Computed values

Crystal  System  Method  Remark  TS energy vs. gas-phase reactant [eV]
the reaction HCOOH* → CHOH* + O* on Mo(110) precovered with 5.3 Cl per nm²  1.12 nm² cell  optB88-vdW//rev-vdW-DF2  the same calculation in rev-vdW-DF2 missed its lab check on clean surfaces' barriers; the barrier may be too high, as the path starts above the reactants' lowest state; the layer rearranges into a higher form than its reference, and a lower one may exist; any barrier to entering the layer is left out  -0.74